Q: What does DFT (PBE) give for a Si$_{Ga}$ center in ordered Ga$_{0.5}$Al$_{1.5}$O$_3$ (space group R3, #146) (substitution level 1/4) (remark: doubtful: it includes the strain energy of another functional's geometry)?
A: The ΔE$_{sub}$ is 1.44 eV.

Task: estimate the SevenNet-l3i5 (machine-learned potential) result for Sn substituting for Bi in a sheet of BiSbTe3 (1 in 4).
Answer: ΔE$_{sub}$ 0.08 eV